Simulation summary

According to DFT (PBEsol), Ra2YMoO6 (space group Fm-3m, no. 225) has a density of states within about 0.2 eV of the Fermi level of 0.347 states/eV per atom, a shear modulus (Hill average) of 81.84 GPa, a Young's modulus (Hill average) of 207.5 GPa, an elastic constant C11 of 287.0 GPa, an elastic constant C12 of 80.12 GPa and an elastic constant C44 of 69.94 GPa.